According to r2SCAN+rVV10, trigonal PuMg₂Cs₃Br₉ (space group P-3m1, No. 164) has a minimum magnesium–bromine bond distance d_min of 2.65 Å, a minimum plutonium–bromine bond distance d_min of 2.93 Å and a minimum cesium–bromine bond distance d_min of 3.86 Å.